SevenNet-0 (machine-learned potential) gives LuHOSe (P21/m) a formation energy per atom of -2.01 eV atom⁻¹.

BEEF-vdW gives hexagonal Co3Pd (No. 187) a density of states within about 0.2 eV of the Fermi energy of 1.051 states/eV per atom, a mean magnitude of the group velocity on the Fermi surface of 2.813 10⁵ m/s, a spin polarization P close to the Fermi level of -72.41 % and a highest spin moment of any atom of 1.815 μB.

EV93 predicts that NbMoS4 (R3m) has a density of states within about 0.2 eV of the Fermi energy of 0.450 states/eV per atom.

HSE06 predicts that monoclinic NaBiTi2O6 (No. 15) has an atomic volume of 15.8 A^3/atom.

LDA gives monoclinic Mg2MnCl6 (No. 12) (magnetic ordering: ferromagnetic) (remark: doubtful: it includes the strain energy of another functional's geometry) a formation energy per atom of -1.99 eV atom⁻¹.

r²SCAN gives rhombohedral PbTaNbV2O11 (No. 160) (biaxially strained by +1% in the (0001) plane) an atomic volume of 15.4 A^3/atom.

LDA gives monoclinic BeCuGaSe3 (No. 9) a calculated bandgap of 0.82 eV.

TPSS gives cubic AgSbAs (No. 198) (at 1 gigapascals) a density of states within about 0.4 eV of the Fermi energy of 0.460 states/eV per atom.

r2SCAN+rVV10 predicts that hexagonal Nb3VS8 (No. 187) has a density of states within about 0.4 eV of the Fermi energy of 0.384 states/eV per atom, a spin polarization P close to the Fermi level of -34.24 % and a highest spin moment of any atom of 1.077 μB.

LDA gives trigonal Eu2H3Cl (No. 164) (biaxially strained by +2.4% in the (0001) plane) a net magnetization of 2.33 μB/atom.

PET-OMat-S (machine-learned potential) predicts that tetragonal CsCo2Se2 (No. 139) has an atomic volume of 22.5 A^3/atom.

PBEsol gives AgAu3Sn (C2/c) a calculated bandgap of 0.00 eV.